DFT results

gas-phase dissociative ionization e⁻ + Ge(OEt)2 → Ge(OEt)⁺ + OEt + 2 e⁻ by PBE0-D3(BJ)//ωB97X-D3(BJ) (remark: not checked against measurements; a structure keeps a stray imaginary mode) => 0 K thermochemical threshold energy 10.16 eV